First-principles data

Compound	Space group	Case	Functional	Remark	Result
polar orthorhombic hafnia	No. 29	point defect N_{O}, 3-fold Hf-coordinated O site, mean distance 2.10 Å, total magnetic moment 1 μB for q = +2 and 0 μB for q = +1, metastable configuration for q = +1	HISS + one-dimensional multiphonon theory with HSE06 coupling	such values missed their lab check badly, and real capture can be far faster	hole trapping cross-section at 300 K, direct multiphonon mechanism, trap charge +1 before capture 3.1e-21 cm²
α-cristobalite SiO2(101) at 4.9 NH2/nm²	-	etch step (*O)2SiF2 + HF(g) + HF(g) → (*O)SiF3 + *OH + HF(g) (HF breaking the Si-O back bond, with a second HF as the proton's relay; once the site has reacted with 1 HF), 1.63 nm² surface cell	transition-state theory on HSE06-D3(BJ)//r2SCAN+rVV10	r2SCAN+rVV10 missed its lab check on barriers; a higher saddle may lie on the way; the surface is metastable, as it has a lower form	log10 of the forward rate constant (s⁻¹) at 25 °C, starting from the adsorbed reactant -12.3; log10 of the forward rate constant (s⁻¹) at 250 °C, starting from the adsorbed reactant -1.9; log10 of the forward rate constant (s⁻¹) at 600 °C, starting from the adsorbed reactant 3.7